Calculated properties

Compound & Symmetry & System & Theory & Remark & Result \\
\hline
OH adsorbed on low-cristobalite SiO$_{2}$(101) with a surface OCH$_{3}$ density of 4.9 nm⁻² & - & coverage 0.61 per nm², intact & ωB97M-V//r²SCAN+rVV10 & not checked against measurements; at best metastable, as a reacted form is lower in r2SCAN+rVV10 & adsorption energy, negative when adsorption is favourable 0.11 eV \\
monoclinic ZrO$_{2}$ & P2$_{1}$/c, #14 & C–N complex (CO–NO), charge +2, spin 1/2, on the O site with 3 Zr at a mean 2.09 Å and the O site with 3 Zr at a mean 2.09 Å, about C1 symmetry, nucleus: Zr with 6 O at 2.04 to 2.29 Å and 1 C at 2.41 Å, 2.41 Å from the atom with the most spin & r²SCAN on HSE06 geometries & not checked against measurements & C$_{Q}$(⁹¹Zr) -32.4 MHz \\
amorphous In-Ga-Zn-O (In:Ga:Zn = 1:4:1) & - & Ga atom (neighbours O at 1.84, 1.92, 1.95 and 2.11 Å; H at 1.66 Å; nearest metal Ga at 2.86 Å; 1.66 Å from the defect) at interstitial H (charge -1; as H on metal; nearest metals Ga at 1.7 Å, Zn at 1.9 Å, Ga at 2.5 Å, Ga at 2.6 Å and Ga at 3.2 Å) & DFT-r2SCAN & such values missed their lab check; a learned potential made the glass; usually not the lowest form at this charge & ⁷¹Ga C_Q -20.1 MHz; quadrupole asymmetry parameter η 0.61 \\
Ge at the Σ19 (116)[1-10] symmetric tilt grain boundary in bcc Mo & - & one solute atom per 0.61 nm² & DFT-r2SCAN & not checked against measurements & FS segregation energy with the solute in its most stable site on either fracture surface, substitutional site in bulk Mo as zero (negative = bound) -2.32 eV \\
amorphous In-Ga-Zn-O (In:Ga:Zn = 3:2:1) & - & O atom (bonded to 1 In, 1 Ga and 1 Zn; 3.59 Å from the defect) at an O vacancy (charge 0; the missing O was bonded to 1 Ga and 3 Zn; nearest metals Zn at 1.6 Å, Ga at 1.7 Å, Zn at 2.3 Å, Zn at 2.5 Å and In at 3.2 Å) & DFT-r2SCAN & such values missed their lab check; a learned potential made the glass & C_Q(¹⁷O) 5.37 MHz; quadrupole asymmetry parameter η 0.40 \\
amorphous Ga-Zn oxide (Ga:Zn = 5:1) & - & Ga atom (bonded to 5 O at 1.86 to 2.08 Å), defect-free, quenched sample 5 & HSE06 on r²SCAN geometries & such values missed their lab check; a learned potential made the glass & ⁷¹Ga C_Q -19.9 MHz \\
bare (0001) surface of α-Al$_{2}$O$_{3}$ & - & C atom (in C11H10Co2O5; bonded to 2 C and 2 Co) of the adsorbed product of the step CCTBA → CO* + C11H10Co2O5* (CCTBA dissociates at its Co-C bond), coverage 0.73 per nm² & PBEsol ΔSCF on r²SCAN+rVV10 geometries & not checked against measurements; the product may have lower forms & core-level C 1s binding-energy shift (relative to C bonded to 2 C and 2 Co in gaseous CCTBA) -0.69 eV \\
(0001)-oriented hexagonal La$_{2}$O$_{3}$ with a hydroxylated surface carrying 10.0 OH sites per nm² & - & surface O atom (bonded to 2 La, and to Ti of the adsorbate; level with the adsorbate-free surface's top heavy atom; one of 2 alike) beside the adsorbed product of the step O-H* + O-Ti(NMe2)3* → (O)2Ti(NMe2)2* + HNMe2 (earlier: Ti(NMe2)4 binds at O-H and loses NMe2 as HNMe2), coverage 0.83 per nm² & r²SCAN ΔSCF on r²SCAN+rVV10 geometries & its lab check passed, but had no case like this; one of several forms of this termination; the surface is metastable, as it has a lower form; the product may have lower forms; a little less sure, as it converged slowly & binding energy E$_{b}$ of the oxygen 1s level with respect to the vacuum level of the surface without adsorbates (calibrated to one measured line) 533.15 eV \\
isolated Co atom adsorbed at the B-type ledge of Pd(111) (triangular microfacet geometry) & - & - & transition-state theory on r²SCAN+rVV10 with PBEsol's prefactor & this method missed its lab check on barriers; the adatom is metastable, as it's lower once it enters or rearranges the surface; the slab's magnetism may be an artefact & per-path rate constant for adatom hopping on the terrace at 25 °C 1.5e+10 s⁻¹; per-path rate constant for adatom hopping on the terrace at 100 °C 4.4e+10 s⁻¹; per-path rate constant for adatom hopping on the terrace at 250 °C 1.5e+11 s⁻¹ \\
rutile TiO2 & P42/mnm & Pd on Ti's site, charge +2, spin 1, about Cs symmetry, nucleus: O with 3 Ti at 1.91 to 2.10 Å, 2.7 Å from the atom with the most spin & DD-PBE0 on HSE06 geometries & a lower, rearranged state exists & ¹⁷O isotropic hyperfine coupling constant -5.66 MHz; ¹⁷O dipolar hyperfine coupling T (A∥ = a$_{iso}$ + 2T) 3.49 MHz; eQV_zz/h at the ¹⁷O nucleus -1.76 MHz; spin density integrated over the atom's Voronoi cell 0.079 electrons \\
zircon-type HfSiO$_{4}$ & - & Co on the Hf site (CoHf), net spin 4 μB at charge -1 and 3 μB at charge -2 & HISS & a real capture probably passes through an excited state; from an extrapolated curve; such barriers missed their lab check, and real ones can be far lower & classical barrier for hole capture at charge state -2 (configuration-coordinate diagram) 0.69 eV \\
PtAl$_{2}$ & Fm$\bar{3}$m, #225 & Au diffusion by exchange with a vacancy, on Al's site, paired with a vacancy of Al & PBEsol on r²SCAN geometries & not checked against measurements; an upper bound; activation energies built on it missed their lab check & migration barrier in all three dimensions 0.83 eV; energy of the highest solute–vacancy exchange transition state above the lowest-energy solute–vacancy pair 0.68 eV \\
TaN & P-6m2 & S trapped at a vacancy of Ta, S next to 2 N & DFT-r2SCAN & - & net Bader charge of sulfur -0.16 e; S Bader volume 14.1 Å3 \\
tetragonal (P4mm) BaTiO$_{3}$(001) sandwiched between short-circuited Pt(001) electrodes & - & 17 cation planes thick, ending in BaO, fcc Pt strained to fit the film, abrupt single-domain model, with Sr in place of all the outermost cations at its top interface, at the bottom electrode & PBEsol on r²SCAN+rVV10 geometries & the same calculation in r2SCAN+rVV10 missed its lab check; includes any change in the interface's bonding & electron barrier change ΔΦ$_{n}$ upon polarization switching (away from the electrode minus toward it) -0.42 eV \\
TiB$_{2}$ & P6/mmm, #191 & Be diffusion by exchange with a vacancy, on Ti's site, paired with a vacancy of Ti & RPBE on r²SCAN geometries & not checked against measurements; may not be converged with the cell's size & solute–vacancy binding enthalpy at 0 K (positive when the pair is bound) 0.00 eV \\
zinc-blende ZnS(110), with one H2S for each top Zn, a third of them split into SH and H & - & W atom (in F5W; bonded to 5 F, and to S of the surface) of the adsorbed product of the step S-H* + WF6 → S-WF5* + HF, coverage 0.82 per nm² & r²SCAN+rVV10 & the surface is metastable, as it has a lower form; the product may have lower forms & minimum bond distance r$_{min}$(W–F) 1.85 Å; longest W–F bond length 1.89 Å; d(W–S_surf) 2.26 Å; height along the surface normal, measured from the adsorbate-free slab's topmost heavy atom 1.7 Å \\
the aqueous cleavage of the Si-H bond of Si(SiH3)2F-H (a cluster model of silicon) by water (helped by H3PO4) & - & 3 further explicit waters, etchant at 1 mol/L, associative path & ωB97M-V/SMD//B3LYP-D4 & this method missed its lab check; in ωB97M-V/SMD it lies below a neighboring minimum, so is no barrier from that side & G(TS2) − G(separated reactants) for H transfer at 25 °C 58.5 kJ/mol \\
diamond cubic Si & Fd$\bar{3}$m, #227 & Ga–S complex (GaSi–SSi), charge 0, spin 1/2, about C3v symmetry, nucleus: S with 3 Si at 2.39 to 2.40 Å and 1 Ga at 2.59 Å, part of the defect, 2.39 Å from the atom with the most spin & DD-PBE0 on HSE06 geometries & probably depends on the cell's size & ³³S quadrupolar coupling constant C$_{Q}$ 13.1 MHz; spin density integrated over the atom's Voronoi cell 0.046 electrons \\
SrF2(111) & - & reaction Sr(C2H5)* + F* + C2H6(g) → Sr(C2H5)2* + HF(g) at a top Sr atom (originally bonded to 7 F), 1.29 nm² cell & HSE06-D3(BJ)//r²SCAN+rVV10 & not checked against measurements & ΔE of ligand uptake 3.15 eV \\
amorphous SrTiO$_{3}$ with one added Co atom & - & charge +2, Fermi level at mid-gap, mean over cells' lowest sites & DD-PBE0 on r²SCAN geometries & not checked against measurements; a learned potential made the glass & solution energy (atomic Co reference) -4.47 eV \\
Ge on Si's site near the interface of pseudomorphic Si0.5Ge0.5 on Si(001) & - & 3.4 Å into the Si from interface 1, at a site bonded to 4 Si, Fermi level at the VBM of Si0.5Ge0.5, against Ge and Si & DFT-r2SCAN & one site in one model; not checked against measurements & formation energy (q = 0) 0.03 eV \\
a 5-atom In cluster on β-Si3N4(10-10) with 4.5 NH2 and 4.5 NH per nm² & - & lowest form found, unreacted with the surface & rev-vdW-DF2 & the same calculation in r2SCAN+rVV10 missed its lab check; may include a change of the surface itself & E_(N−1) + E$_{1}$ − E$_{N}$ (adsorbed clusters and isolated adatom) 0.76 eV \\
2H-MoSe$_{2}$ & - & Ca on the Mo site (CaMo) & DD-RSH-CAM & - & d$_{NN}$(Ca–Se) at q = 0 2.71 Å; Ca off-site displacement, q = 0 0.01 Å; d$_{NN}$(Ca–Se) at q = -1 2.71 Å; Ca off-site displacement, q = -1 0.01 Å; d$_{NN}$(Ca–Se) at q = -2 2.70 Å; Ca off-site displacement, q = -2 0.03 Å \\
gaseous SnCl2I & - & name: dichloroiodotin & G0W0@ωB97X-D3(BJ)//ωB97X-D3(BJ) & not checked against measurements & IE of occupied level 13, numbered from the top with degenerate levels merged 16.6 eV; IE of occupied level 14, numbered from the top with degenerate levels merged 21.7 eV; IE of occupied level 15, numbered from the top with degenerate levels merged 24.9 eV; IE of occupied level 16, numbered from the top with degenerate levels merged 25.3 eV \\
TiC & Fm$\bar{3}$m, #225 & cleavage along the (210) plane, cut between atomic planes 0.97 Å apart, with Ti and C outermost on both sides & DFT-r2SCAN & not checked against measurements; may depend on the slab's thickness & Griffith work of fracture after relaxation in a 1×1 in-plane cell (both fracture surfaces together) 5.67 J m⁻² \\
zinc-blende SiC (3C, F-43m) with 3.12% Tl substitution on the Si sublattice (1.5×10²¹ dopants/cm³) & - & periodic array of neutral dopants, at the undoped r2SCAN lattice, no spin-orbit coupling & HSE06 on r²SCAN geometries & not checked against measurements; its carriers are neither clearly free nor bound; the valence band edge is ill-defined & calculated average energy above E$_{v}$ of the dopant-induced gap band in the majority-spin channel 0.08 eV; calculated low-energy edge of the spin-majority impurity band (IB) in the forbidden gap, measured from the VB top -0.12 eV; calculated in-gap IB maximum, E$_{max}$ − E$_{v}$ (majority spin) 0.19 eV; electron filling of the in-gap majority-spin dopant band 100 %; fraction of the majority-spin in-gap impurity band localized on Tl 12 %; percentage of the dopant-induced majority-spin band in the gap residing on the atoms next to thallium 29 % \\
polar o-phase (Pca21) HfO$_{2}$ (111) film with 6 layers of metal ions and vacuum on both sides & - & polar axis c, 1×2 cell, with 2 × (OH⁻ added on the positive face and H⁺ added on the negative face), doped with 2 Al for Hf and 1 O vacancy per 90 Å² cell, dopants in the outermost cation layer at the polarization's negative face & PBEsol on r²SCAN+rVV10 geometries & not checked against measurements; includes a lasting rearrangement of the host & solution energy relative to corundum and monoclinic HfO$_{2}$ 0.473 eV per Al \\
the reaction Cu(cod)* → Cu(cyclo[CCH2CH2CHCHCH2CH2CH])* + H* on Al/Cu-terminated θ-CuAl2(101) & - & cod: 1,5-cyclooctadiene & harmonic transition-state theory on r²SCAN+rVV10//rev-vdW-DF2 & the same calculation in rev-vdW-DF2 missed its lab check on barriers & log10(k$_{f}$/s⁻¹) at 200 °C 2.9; log10(k$_{f}$/s⁻¹) at 300 °C 4.6; log10(k$_{f}$/s⁻¹) at 400 °C 5.8; log10 k$_{b}$ (s⁻¹ per site, unit coverages) at 300 °C 2.9 \\
cubic Sc$_{2}$O$_{3}$ & - & interstitial Ta atom (Ta$_{i}$), with the pure elements as reservoirs & DFT-HSE06 & a lower state may be missing; a hybrid suits this metal reservoir poorly; not checked against measurements & E$_{f}$(q = 0, E$_{F}$ = E$_{VBM}$) 6.40 eV; E$_{f}$(q = -1, E$_{F}$ = E$_{VBM}$) 11.54 eV \\
Cl* on Al/Cu-terminated η2-CuAl(001) (b < c < a) & - & 1.23 nm² cell & rev-vdW-DF2 & not checked against measurements & average formation energy per adsorbate with respect to Cl$_{2}$ gas, 0.8 adsorbates/nm² -2.64 eV; average formation energy per adsorbate with respect to Cl$_{2}$ gas, 4.1 adsorbates/nm² -2.50 eV; average formation energy per adsorbate with respect to Cl$_{2}$ gas, 5.7 adsorbates/nm² -2.37 eV \\
bare AlN(10-10) & - & surface Al atom (bonded to H and 3 N; 0.1 Å above the adsorbate-free surface's top heavy atom) beside reacted SiH3(NMe2) (split into C2H8NSi (on Al and N) and H (on Al)), coverage 1.08 per nm² & r²SCAN ΔSCF on r²SCAN+rVV10 geometries & its lab check passed, but had no case like this; its calibration, in a metal, may not carry over; other products may be lower & binding energy E$_{b}$ of the aluminum 2p3/2 level with respect to the vacuum level of the surface without adsorbates (calibrated to one measured line) 78.04 eV \\
HfZrO4 & Pc & Rh on Hf's site, polar orthorhombic phase, Hf and Zr in alternate (001) planes, charge 0, spin 1/2, about C1 symmetry, nucleus: Rh with 6 O at 1.94 to 2.09 Å, part of the defect and with the most spin & DD-PBE0 on HSE06 geometries & transition-metal guests' couplings missed their lab check; the orbital term is left out, and may be large & isotropic hyperfine constant a$_{iso}$ of rhodium-103 41.0 MHz; anisotropic ¹⁰³Rh hyperfine constant b (A∥ = a + 2b) 23.2 MHz \\